DFT results

According to LAK on r2SCAN geometries, an O atom (bonded to 2 In and 1 Zn; 3.18 Å from the defect) at interstitial H (charge +1; as a hydroxyl; nearest metals In at 2.6 Å, Ga at 2.6 Å, In at 3.0 Å, Ga at 3.0 Å and Zn at 3.5 Å) in a-InGaZnO$_{4}$ at a low density of 5.53 g/cm³ (remark: such values missed their lab check; a learned potential made the glass; includes a lasting rearrangement of the glass) has a nuclear quadrupole coupling constant C_Q of ¹⁷O of 5.24 MHz.